Simulation summary

tetragonal Ru2SrBaO6 in P4/mmm, #123, uniaxially strained by -2% along [110]; SevenNet-0 (machine-learned potential); energy relative to the unstrained structure 2.552 meV/atom; uniaxial stress σ (positive in tension) -3.133 GPa
triclinic TiHfBr5Cl3 in P1, #1, -1.5% (001) biaxial strain; PET-OMAD-S+D3(BJ) (machine-learned potential); energy relative to the unstrained structure 1.470 meV/atom; average in-plane normal stress (+ tensile, − compressive) -0.607 GPa
orthorhombic PbSi3CGe3 in Pmm2, #25, +2% (100) biaxial strain; PET-OMAD-S (machine-learned potential); energy relative to the unstrained structure 5.024 meV/atom; average in-plane normal stress (+ tensile, − compressive) 1.999 GPa
CaCO3 in Pnma, -1% uniaxial strain along [001]; DFT-PBE; energy relative to the unstrained structure 0.213 meV/atom; uniaxial stress σ (positive in tension) -0.393 GPa
tetragonal PbSnS2 in P4/mmm, #123, +1.5% shear deformation between [110] and [001]; MACE-MPA-0 (machine-learned potential); energy relative to the unstrained structure 0.252 meV/atom; shear component of the stress tensor 0.205 GPa
monoclinic Ni4Fe3Mn in P2/m, #10, +1.5% (001) biaxial strain; DFT-PBEsol (remark: doubtful); energy relative to the unstrained structure 5.893 meV/atom
SnSi3 in P3m1, +1.6% biaxial strain in the (0001) plane, other dimensions held; DFT-PBE; energy relative to the unstrained structure 6.077 meV/atom; average in-plane normal stress (+ tensile, − compressive) 2.486 GPa
tetragonal AlKF4 in I-4m2, #119, +3% shear deformation between [100] and [001]; PET-OMAD-S (machine-learned potential); energy relative to the unstrained structure 0.323 meV/atom; shear component of the stress tensor 0.220 GPa
cubic Mg3CTe in Pm-3m, #221, ε_biax = +1.6% in the (001) plane, all other strains zero; DFT-PBEsol; energy relative to the unstrained structure 4.668 meV/atom; average in-plane normal stress (+ tensile, − compressive) 2.554 GPa
2H-SiC in P6_3mc, #186, +0.5% (0001) biaxial strain; DFT (LDA); energy relative to the unstrained structure 0.982 meV/atom; average in-plane normal stress (+ tensile, − compressive) 3.066 GPa
monoclinic NbTaP4 in Cm, #8, ε = +3.6% along [100], all other strain components zero; PET-MAD-S 1.6 (machine-learned potential); energy relative to the unstrained structure 18.31 meV/atom; uniaxial stress σ (positive in tension) 9.809 GPa
orthorhombic GeSi3O8 in Cmmm, #65, +0.8% (001) biaxial strain; SevenNet-0 (machine-learned potential); energy relative to the unstrained structure 1.475 meV/atom; average in-plane normal stress (+ tensile, − compressive) 3.440 GPa